Q: What does HSE06@PBE give for WMoTe₄ (space group #164) ((0001)-plane biaxial strain: -0.8%)?
A: The calculated smallest direct gap is 1.528 eV.